crystal  case  method  remark  result
6-cation-layer unsupported (101) slab of polar Pmn2_1 HfO2  hkl for a 3.4 × 5.1 × 3.8 Å cell, 1 × (F⁻ added on the + face, O → F on the − face) per 26 Å² cell  r2SCAN+rVV10  not checked against measurements; includes the effect of the field from its faces' net charge; it may have no barrier to the lower form; only metastable  excess normal force per unit width per face along the 5.09 Å cell edge (positive in tension) -2.72 N/m; excess in-plane normal force per unit width per face perpendicular to the 5.09 Å cell edge (positive in tension) 4.35 N/m; magnitude of the excess shear stress per face along the 5.09 Å cell edge 2.49 N/m
low-density non-crystalline InGaZnO4 (mass density 5.53 g/cm³)  Ga atom (bonded to 4 O; 2.60 Å from the defect) at interstitial H (charge -1; as a hydroxyl; nearest metals In at 2.6 Å, Ga at 2.6 Å, Ga at 3.1 Å, In at 3.3 Å and Ga at 3.4 Å)  LAK on r2SCAN geometries  such values missed their lab check; a learned potential made the glass; metals trap two of the electrons, and in HSE06 such forms are almost never as stable as charge +1  gallium-71 quadrupolar coupling C_Q -21.2 MHz
α-cristobalite SiO2(101) with single silanols (one OH per surface Si) at 4.9 per nm²  reaction O-Hf(C5H5)(NMe2)2* + O3 → O-Hf(C5H5)(NMe2)(NMeCH2-OOOH)* (oxidant's insertion; following O-H* + HfCp(NMe2)3 → O-Hf(C5H5)(NMe2)2* + HNMe2; the grafted Hf is bonded to one O of the surface), 1.63 nm² surface cell  RPBE//r2SCAN+rVV10  not checked against measurements  energy of the product relative to the separated reactants -1.63 eV